{"formula": "hexagonal AlW3C2", "sg": "P6_3/mmc, No. 194", "xc": "PET-OMat-S (machine-learned potential)", "C44 [GPa]": 121.5, "Poisson's ratio (Voigt–Reuss–Hill average)": 0.308, "longitudinal sound velocity v_l (polycrystalline) [km/s]": 5.249, "transverse elastic wave velocity in the polycrystal [km/s]": 2.765, "Debye temperature (elastic) [K]": 396.4}
{"formula": "Hg6S2Se3Te", "sg": "P3m1", "case": "+2% biaxial strain in the (0001) plane", "xc": "LDA", "average volume per atom [Å³ per atom]": 28.2}
{"formula": "triclinic ordered ZnSn0.25Ge0.25Si0.5N2", "sg": "P1, No. 1", "case": "ε = -3% along [100], all other strain components zero", "xc": "PBE", "hole effective mass (harmonic mean over directions) [mₑ]": 0.721, "elastic strain energy [meV per atom]": 11.75, "stress along the uniaxial loading direction (positive for tension) [GPa]": -10.72}
{"formula": "zinc-blende ZnSe", "sg": "F-43m", "case": "-1% biaxial strain in the (001) plane", "xc": "mBJ", "computed E_gap [eV]": 2.66, "measured": "ZnSe (F-43m): band gap 2.7 eV (p-type)"}
{"formula": "monoclinic NiRu2HfSi4", "sg": "Pm, No. 6", "case": "uniaxial strain ε = +0.5% along [001]", "xc": "PBEsol", "mean density of states in a window of roughly ±0.2 eV centred on E_F [states/eV per atom]": 0.332, "elastic strain energy [meV per atom]": 0.153, "stress along the uniaxial loading direction (positive for tension) [GPa]": 0.732}
{"formula": "TaWMoP3", "sg": "P3m1", "xc": "PET-MAD-S 1.6 (machine-learned potential)", "bulk modulus B [GPa]": 203}
{"formula": "Pb2SnTiO6", "sg": "I4mm", "xc": "PBEsol", "computed minimum vertical band gap [eV]": 2.629}
{"formula": "GeP", "case": "isolated sheet, in-plane ε_xx = ε_yy = +0.5%", "xc": "PBE0@PBE", "computed minimum vertical band gap [eV]": 3.160}
{"formula": "hexagonal VScSe2Te2", "sg": "P-6m2, No. 187", "xc": "PBE+D3(BJ)", "magnetic moment [μB/atom]": 0.20}
{"formula": "trigonal ordered Cd0.25Hg0.25Zn0.5Te", "sg": "P3m1, No. 156", "xc": "PET-OMAD-S (machine-learned potential)", "enthalpy of formation [eV atom⁻¹]": -0.31}
{"formula": "hexagonal Pt3Ta3Ge2Si", "sg": "P-6, No. 174", "case": "constrained to the Ta3Co3Ge2Si lattice", "xc": "r2SCAN", "computed E_gap [eV]": 0.00}
{"formula": "cubic Li3Ge", "sg": "Fm-3m, No. 225", "xc": "PBEsol", "bulk modulus B [GPa]": 35}
{"formula": "InN", "sg": "P-6m2", "xc": "PBEsol", "ρ_calc [g/cm^3]": 8.256, "mean nearest-neighbor separation [Å]": 2.354, "lattice parameter along the a axis [Å]": 3.209, "c lattice constant [Å]": 2.906, "minimum pair distance r_min around In sites [Å]": 2.354, "measured": "InN (hexagonal, P63mc): density 6.88 g/cm³ (298 K)"}
{"formula": "BiSb3SeTe5", "sg": "R3m", "case": "+2% biaxial strain in the (0001) plane", "xc": "PBE+D3(BJ)", "lattice parameter along the a axis [Å]": 4.343, "c lattice constant [Å]": 58.03, "ρ_calc [g/cm^3]": 6.786, "mean nearest-neighbor separation [Å]": 3.044, "shortest Te–neighbor distance in the first coordination shell [Å]": 3.017, "longest Te–neighbour distance in the first coordination sphere [Å]": 3.239}
{"formula": "monoclinic ordered Ge0.5Si2.5N4", "sg": "Pm, No. 6", "case": "uniaxial strain ε = +2% along [010]", "xc": "r2SCAN", "computed E_gap [eV]": 4.34}
{"formula": "orthorhombic Sn2Cu3Ni3", "sg": "Pmm2, No. 25", "xc": "PBEsol", "average volume per atom [Å³ per atom]": 13.0}